SOGGA gives Hf1 Ni6 Ta1 (P6̄m2) a density of states within about 0.4 eV of the Fermi level of 0.452 states/eV per atom.
DFT-HSE06 gives ordered Sn₀.₅Ge₀.₁₂₅Si₀.₃₇₅ (Amm2) a calculated widest gap near the Fermi level of 0.546 eV and a calculated gap between filled and empty levels of 0.546 eV.
DFT-r2SCAN predicts that an As1 F6 K1(010) slab (C2/m) (7.7-Å-thick slab) has an electron affinity of 3.35 eV.
AM05 gives a neutral Ag-on-Ca antisite defect (Ag_Ca) in Ag2 Ca1 Sr2 (P4/mbm) (30-atom supercell, referenced to the pure elements) (remark: doubtful: it includes the strain energy of another functional's geometry) a formation energy of 0.55 eV.
r2SCAN+SOC predicts that substitutional Bi on the Ge site (Bi_Ge) in Ge2 Si1 Ti3 Zr3 (P31m) (1 of 12 replaced) has a density of states within about 0.4 eV of the Fermi level of 0.623 states/eV per atom.
DFT-HSE06 predicts that substitutional Cu on the Ru site (Cu_Ru) (site 2 of 3) in Co1 Ga4 La2 Ru3 (C222) (1 of 9 replaced) has a substitution energy of 0.04 eV.
DFT-HSE06 gives Nb substituting for Ta in TaCuGa2 (P4/mmm) (1 in 8) a substitution energy of -0.50 eV.
DFT-HSE06 gives a neutral Nb vacancy (4-fold site) in MgTiNb2O8 (C2) (24-atom cell, from the pure elements) (remark: doubtful: it includes the strain energy of another functional's geometry) a formation energy of 16.78 eV.
OFR2 predicts that the (110) surface of WIr2In (P4/mmm) (16.1 Å film) has a calculated band gap of 0.00 eV.
DFT-r2SCAN gives a Co1 Nb1 P1(101̄0) slab (P6̄2m) (20.8-Å-thick slab) a surface energy of 2.68 J/m2.
r2SCAN+SOC predicts that Ca1 Cu1 La1 Pd1 (Amm2) has a density of states within about 0.4 eV of the Fermi level of 0.649 states/eV per atom.
DFT-r2SCAN gives a (101̄0) thin film of Co1 Sn1 (roughly 10 Å in thickness, outermost Sn sites occupied by Si) (remark: doubtful: the cell isn't fully relaxed) a work function of 4.59 eV.
BLYP predicts that Ba3Nb4O12 (Im-3m) (remark: doubtful) has a density of states within about 0.4 eV of the Fermi level of 0.177 states/eV per atom.
r2SCAN+SOC gives a Pt1 Rh2(100) slab (I4/mmm) (8.1-Å-thick slab) (remark: doubtful: it includes the strain energy of another functional's geometry) a surface energy of 2.46 J/m2.
DFT-HSE06 gives Mo substituting for Mg in AlB2-type MgB2 (P6/mmm) (1 in 8) (remark: doubtful: it includes the strain energy of another functional's geometry) a substitution energy of -0.79 eV.
PET-MAD-S 1.6 (machine-learned potential) predicts that Mo1 Ta1 (P4mm) has a volume of 16.8 Å³/atom.
WC gives a Cu1 Mg1 P2 Y1(112̄0) slab (P3m1) (4.0-Å-thick slab) an electron affinity of 2.71 eV.
DFT (LDA) gives substitutional Na on the Sn site (Na_Sn) in chalcopyrite ZnSnP₂ (I4̄2d) (1 of 8 replaced) a calculated widest gap near the Fermi level of 0.679 eV and a calculated gap between filled and empty levels of 0.000 eV. In the lab, undoped ZnSnP2 (chalcopyrite, I-42d) shows a band gap of 1.66 eV (at Γ).
PET-OMat-S (machine-learned potential) gives Al2 Au2 Zn1 (Pmmn) a volume of 17.7 Å³/atom.
DFT-PBEsol gives ordered CaAgAl₁.₅Ga₁.₅ (C2) a density of states within about 0.4 eV of the Fermi level of 0.329 states/eV per atom and an energy of mixing from CaAgGa3 and CaAgAl3 in the I4mm structure of -36.31 meV/atom.
HISS predicts that substitutional S on the Br site (S_Br) (5-fold site) in Br5 K2 Ni1 (P4/mmm) (1 of 20 replaced) (remark: doubtful: the cells may differ in a second way, such as a distortion that only some of them made, so their differences needn't come from the stated change) has a net spin moment of the cell of 3.994 μB and a largest spin moment on one atom of 1.313 μB.
SCAN+rVV10 gives a neutral Fe interstitial in Ti3FeS6 (P-31c) (40-atom cell, from the pure elements) (remark: doubtful: it includes the strain energy of another functional's geometry) a formation energy of 0.33 eV.
DFT-PBEsol predicts that substitutional Ru on the Fe site (Ru_Fe) in Co7 Fe1 (Fm3̄m) (1 of 4 replaced) has a density of states within about 0.4 eV of the Fermi level of 1.218 states/eV per atom, a spin polarisation near the Fermi level of -39.68 % and a largest spin moment on one atom of 2.510 μB.
DFT-HSE06 predicts that substitutional Al on the Cr site (Al_Cr) in AlB2-type CrB₂ (25% Al substitution) has a density of states within about 0.4 eV of the Fermi level of 0.155 states/eV per atom, a spin polarisation near the Fermi level of 14.49 %, a net spin moment of the cell of 6.519 μB and a largest spin moment on one atom of 2.371 μB.
DFT-PBEsol gives As substituting for Si (site 1 of 5) in VMo4Si10 (I4/mmm) (10% As) a density of states within about 0.4 eV of the Fermi level of 0.181 states/eV per atom.
DFT-r2SCAN gives Al3 Au1 Hf1 Ni1 Pt1 Zr2 (Imm2) a mean distance from Au to its 9 nearest neighbours of 2.793 Å.
DFT-HSE06 gives the (11-20) surface of PdAuSnSb (P3m1) (4.2 Å film) a work function of 4.24 eV.
DFT-PBEsol predicts that Ge7Si2C3 (Cm) has a density of states within about 0.4 eV of the Fermi level of 0.086 states/eV per atom.
DFT-HSE06 predicts that a Ba1 Cs2 S4 Sn2(010) slab (C2/m) (8.3-Å-thick slab) has a calculated band gap of 2.08 eV.
DFT-r2SCAN gives ordered Zr₀.₅Ti₀.₅PtPd₂ (P4/mmm) a volume of 15.5 Å³/atom.
DFT-PBEsol predicts that a Fe1 Mn2 Ni2 Pd1(110) slab (P4mm) (5.8-Å-thick slab) has a magnetic moment of 2.04 μB/atom.
rVV10 predicts that Ga2 Se1 Te4 (C2/m) has a bulk modulus of 24 GPa.